Computed values

Q: What does r2SCAN+rVV10 give for the band of the antisymmetric C-H stretch of CH2 bonded to two C (2 modes per cell) at the reacting site after the step O-H* + SiMe3(NC4H8) → O-SiMe2(NC4H8)* + CH4 on amorphous SiO$_{2}$ with a surface OH density of 4.1 nm⁻² (slab model with a cell area of 1.5 nm²) (remark: one small patch, and a learned potential made the glass; the product may have lower forms)?
A: The avg. bond length (stretching bonds) is 1.092 Å, the longitudinal interatomic force constant (Cartesian IFC) of the bond is 30.1 eV/Å² and the weight of the assigned motion in the band is 73 %.